Simulation summary

HSE06 run on single germanium vacancy near the boundary between SiO2 and (001) Si0.75Ge0.25 pseudomorphically strained to silicon, 2.1 Å from interface 1 on the Si0.75Ge0.25 side, at a site with 1 Ge and 3 Si nearest neighbours (remark: one site in one model; one charge is only metastable; not converged with the cell's size; this method missed its lab check) finished: transition level above valence band of Si0.75Ge0.25 (+2/+1) = -0.31 eV, transition level below conduction band of Si0.75Ge0.25 (+2/+1) = 1.22 eV, transition level above valence band of amorphous SiO2 (+2/+1) = 3.43 eV, transition level below conduction band of amorphous SiO2 (+2/+1) = 4.04 eV
HISS run on a Si vacancy near the interface of pseudomorphic Si0.75Ge0.25 on Si(001), 3.4 Å into the Si from interface 1, at a site bonded to 4 Si (remark: one site in one model; one charge is only metastable; the same calculation in HSE06 missed its lab check) finished: transition level above valence band of Si0.75Ge0.25 (+2/+1) = -0.09 eV
HISS run on Si vacancy near the interface of HfO2/SiO2 on Si0.75Ge0.25(001) strained to Si, 7.3 Å into the Si0.75Ge0.25 from interface 1, the upper (001) face of Si0.75Ge0.25 against SiO2, at a site bonded to 2 Ge + 2 Si (remark: one site in one model; one charge is only metastable; not converged with the cell's size; a charge may be bound only by the small cell; an unsure charge correction; the same calculation in HSE06 missed its lab check) finished: transition level above valence band of Si0.75Ge0.25 (-2/-4) = -0.25 eV